DFT results

ZnInPS (R3m), (11-20) surface, 12.0 Å film by r²SCAN+D3(BJ) → surface energy 0.7 J/m2
Br$_7$Nb$_3$S (P3m1), sheet, 2L by LDA (remark: doubtful: the gap is so narrow that the bands may be crossed or inverted) → theoretical band gap 0.1 eV
CuS$_3$ScSn (Cmc2$_1$), neutral tin vacancy, simulation box of 36 atoms by r²SCAN → average outward movement of the atoms coordinating the defect site 0.058 Å, greatest distance moved by any host atom 1.558 Å
LaMgNO (Pca2$_1$), antimony on the magnesium site, 1/8 substitution by AM05 (remark: doubtful: it includes the strain energy of another functional's geometry) → energy of substitution 4.7 eV